Computed values

Formula; Symmetry; System; Theory; Remark; (+3/+2) triple donor level above the valence band [eV]
α-quartz GeO₂; P3₁21, no. 152; Se atom occupying an O lattice site (SeO); G0W0 from r2SCAN + r2SCAN relaxation energies; "an unsure finite-size correction; a charge may not be stable; the host's gap may be too narrow; not converged with the cell's size; not checked against measurements"; 1.83